First-principles data

compound; space group; method; result; lab value
AlPt₂Ru₂Ti₂; I4/mmm, no. 139; r²SCAN; "ρ 11.59 g/cm3; formation energy with respect to competing phases 66 meV atom⁻¹; E_coh 6.13 eV per atom; density of states at the Fermi level 0.58 per eV per atom"; -
La2RuOs3; R-3m; r²SCAN; "ρ 13.68 g/cm3; E_coh 6.49 eV per atom; density of states at the Fermi level 1.069 per eV per atom"; -
SiC; P42/mnm; r²SCAN; "ρ 3.09 g/cm3; formation energy with respect to competing phases 84 meV atom⁻¹; E_coh 6.36 eV per atom"; "SiC (zincblende, F-43m): cohesive energy 6.15 eV per atom; SiC (α (6H), P63mc): density 3.2 g/cm³"
Zr₂SmN₃; C2/m, no. 12; r²SCAN; "ρ 7.86 g/cm3; formation energy with respect to competing phases 36 meV atom⁻¹; density of states at the Fermi level 0.26 per eV per atom"; -